| Formula | Symmetry | Case | Method | Remark | Result |
|---|---|---|---|---|---|
| ZrPtNi$_{4}$ | F$\bar{4}$3m | 7.5 GPa | r2SCAN meta-GGA | - | frequency of the lowest Γ-point optical mode (negative values denote imaginary frequencies) 137.7 cm-1 |
| VS2 | R3m | -3.6% uniaxial strain along [1-100], other dimensions held | HSE06+D3(BJ) | - | frequency of the lowest Γ-point optical mode (negative values denote imaginary frequencies) 245.3 cm-1 |
| BeCd4Se3Te2 | Imm2 | at 3 GPa | PET-OMat-S (machine-learned potential) | - | frequency of the lowest Γ-point optical mode (negative values denote imaginary frequencies) 22.40 cm-1 |
| TiNi$_{5}$ | Cmmm | under uniaxial strain of -1% in the [001] direction | r2SCAN meta-GGA | - | frequency of the lowest Γ-point optical mode (negative values denote imaginary frequencies) 179.9 cm-1 |
| HfZrMoAu | F$\bar{4}$3m | - | r2SCAN meta-GGA | - | frequency of the lowest Γ-point optical mode (negative values denote imaginary frequencies) 119.9 cm-1; dimensionless electron–phonon coupling λ$_{el}$-ph 0.415; electronic mean free path ℓ at room temperature 5.194 nm |
| Cd$_{3}$Mg$_{2}$STe$_{4}$ | R3m | - | SevenNet-l3i5 (machine-learned potential) | - | frequency of the lowest Γ-point optical mode (negative values denote imaginary frequencies) 22.04 cm-1 |
| YGe3 | Cmcm | - | CHGNet 0.3.0 (machine-learned potential) | - | frequency of the lowest Γ-point optical mode (negative values denote imaginary frequencies) -36.32 cm-1 |
| CaGeO3 perovskite | Pnma | -2.25% biaxial strain in the (100) plane, other dimensions held | r2SCAN meta-GGA | - | frequency of the lowest Γ-point optical mode (negative values denote imaginary frequencies) 158.8 cm-1; mean electronic dielectric constant ε$_{∞}$ 3.951; polarization-averaged long-wavelength refractive index 1.988 |
| CdZn2S2Te | P3m1 | - | r2SCAN meta-GGA | - | frequency of the lowest Γ-point optical mode (negative values denote imaginary frequencies) 44.38 cm-1; Tr(κ$_{L}$)/3 at room temperature 8.146 W m⁻¹ K⁻¹; κ$_{L}$ perpendicular to c at room temperature 8.334 W m⁻¹ K⁻¹; lattice thermal conductivity κ$_{L}$ along c at room temperature 7.770 W m⁻¹ K⁻¹; isotopically pure lattice thermal conductivity κ$_{pure}$ at room temperature, averaged over x, y and z 8.416 W m⁻¹ K⁻¹ |
| CrPt$_{5}$ | P$\bar{6}$2m | - | r2SCAN meta-GGA | not the ground state | frequency of the lowest Γ-point optical mode (negative values denote imaginary frequencies) 49.62 cm-1 |
| Zr$_{2}$TiNi | P4/mmm | - | EAM (force field) | - | frequency of the lowest Γ-point optical mode (negative values denote imaginary frequencies) 124.4 cm-1 |
| Na$_{2}$In$_{2}$S$_{3}$Se | C2 | using the Ag$_{2}$In$_{2}$S$_{3}$Se cell parameters | r2SCAN meta-GGA | - | frequency of the lowest Γ-point optical mode (negative values denote imaginary frequencies) 42.40 cm-1 |
| Au$_{2}$AgZn | P4/mmm | 3 GPa | BLYP | doubtful: the pseudopotential, basis or grid may have caused an error | frequency of the lowest Γ-point optical mode (negative values denote imaginary frequencies) 57.37 cm-1 |
| Y$_{2}$SbO$_{2}$ | I4/mmm | - | r2SCAN meta-GGA | - | frequency of the lowest Γ-point optical mode (negative values denote imaginary frequencies) 67.72 cm-1 |
| MgPdCuSi | F$\bar{4}$3m | - | MACE-MPA-0 (machine-learned potential) | - | frequency of the lowest Γ-point optical mode (negative values denote imaginary frequencies) 82.39 cm-1 |
| tin(IV) selenide | I$\bar{4}$2d | under uniaxial strain of -3% in the [110] direction | PET-OMat-S (machine-learned potential) | - | frequency of the lowest Γ-point optical mode (negative values denote imaginary frequencies) 36.75 cm-1 |